Calculated properties

Formula & Space group & System & Functional & Remark & Result \\
\hline
monoclinic C$_2$H$_2$N$_4$O$_{12}$ & P2$_1$/c, No. 14 & (010) in-plane biaxial strain of +2.4% & r2SCAN+D3(BJ) & - & first-shell O bond distance (max.) 1.479 Å; strain component in the direction normal to (010) -1.320 % \\
tetragonal Mg$_2$Pt$_9$Ni & P4/mmm, No. 123 & - & PET-OMat-S (machine-learned potential) & without LO-TO splitting & highest phonon wavenumber at q = 0 (without LO–TO splitting) 277 cm-1 \\
YRu3AlBi & P-6m2 & - & HSE06 & - & DOS within ~0.2 eV of E$_F$ 0.482 states/eV per atom; spin polarization near the Fermi level -28.10 %; maximum local spin moment 0.579 μB \\
Cr2MoVN4 & P-6m2 & -0.75% biaxial strain in the (0001) plane & PBEsol+DMFT & - & calculated electronic band gap 0.00 eV \\